Task: estimate the PET-OMat-S (machine-learned potential) result for Ba4CuAu2 [C2/m] (remark: doubtful: the cell and its end members may not have kept one structure).
Answer: mixing enthalpy with respect to C2/m Ba4Au3 and C2/m Ba4Cu3 5.589 meV/atom

Q: What does PET-OMat-S (machine-learned potential) give for monoclinic Ba4Cu2Au [C2/m, #12] (remark: doubtful: the cell and its end members may not have kept one structure)?
A: The mixing enthalpy with respect to C2/m Ba4Au3 and C2/m Ba4Cu3 is 22.22 meV/atom.